Q: What does r2SCAN give for FeKF3 (Pm-3m) (remark: not the ground state)?
A: The magnetization M is 0.00 μB/atom.